With DFT (r2SCAN), we obtain for CuAu-type copper indium diselenide ((001) in-plane biaxial strain of +1.5%) a total energy per atom referenced to zero strain of 1.976 meV/atom and a mean biaxial stress (tension positive) of 0.926 GPa.

Calculations on rhombohedral GaAlB₃N₅ (R3m) (pressure: 10 GPa) with hybrid DFT (HSE06) yield a lattice parameter along the a axis of 2.762 Å, a lattice parameter c of 34.17 Å, a volumetric mass density of 4.395 g/cm3, an average nearest-neighbor distance ⟨dNN⟩ of 1.605 Å, a smallest first-neighbour distance of boron of 1.490 Å and a longest B bond length in the first coordination shell of 1.675 Å.

Calculations on TaNbMoRh (P4mm) with DFT (PBEsol) yield an average volume per atom of 16.0 A^3/atom.

With PET-OMat-S (machine-learned potential), we obtain for orthorhombic palladium ditelluride (Pnnm) (fixed NiTe₂ cell) a lowest ω_opt(Γ) (< 0 if imaginary) of 38.31 cm⁻¹.

Calculations on tetragonal Ca₃W₂N₆ (I4/mmm) ((001) in-plane biaxial strain of -1.2%) with PET-MAD-S 1.6 (machine-learned potential) yield a lowest ω_opt(Γ) (< 0 if imaginary) of 39.70 cm⁻¹.

With rVV10, we obtain for rhombohedral BaS₂O₆ (R3) a formation enthalpy of -1.80 eV per atom.

With r²SCAN+D3(BJ), we obtain for cubic Na₄Cl₃Br (Pm-3m) an average electronic part of the relative permittivity of 2.513, a mean long-wavelength refractive index of 1.585 and a ne − no of 0.000.

With PBEsol+D3(BJ), we obtain for tetragonal In₂SnPb (I-4m2) (under uniaxial strain of +2% in the [010] direction) a mean density of states in a window of roughly ±0.2 eV centred on EF of 0.533 states/eV per atom.

With rev-vdW-DF2, we obtain for tetragonal W₄AlC (I422) a mean density of states in a window of roughly ±0.4 eV centred on EF of 0.608 states/eV per atom.

With r²SCAN-L, we obtain for orthorhombic RbBeBr₃ (Cmc2₁) a harmonic average of the effective mass of holes over crystal directions of 1.622 m0.

Calculations on trigonal NaLiBe₂P₂ (P-3m1) with PET-OMAD-S (machine-learned potential) yield a formation enthalpy of -0.49 eV per atom.

Calculations on rhombohedral In₇As₂Bi₅ (R3m) with PET-MAD-S 1.6 (machine-learned potential) yield a modulus of rigidity (Hill average) of 19.12 GPa, an E_VRH of 49.38 GPa, a C11 of 68.97 GPa, a C12 of 26.54 GPa, a C13 of 22.90 GPa and a C33 of 72.27 GPa.

Calculations on hexagonal barium sulfide (P6₃/mmc) with DD-r²SCANH yield a computed Eg of 3.45 eV. In experiments on BaS (rock salt, Fm-3m), the band gap is 3.8 eV.

Calculations on hexagonal CsLuO₂ (P6₃/mmc) with DFT (PBEsol) (remark: without LO-TO splitting) yield a top zone-centre optical mode of 476 cm⁻¹.

With SevenNet-0 (machine-learned potential), we obtain for cubic Mg₆TiO₈ (Fm-3m) (under uniaxial strain of +0.75% in the [001] direction) (remark: without LO-TO splitting) a top zone-centre optical mode of 612 cm⁻¹.

Calculations on Al5P3As2 (R3m) (+1.2% biaxial strain in the (0001) plane) with PET-OMat-S (machine-learned potential) yield an average volume per atom of 22.3 A^3/atom.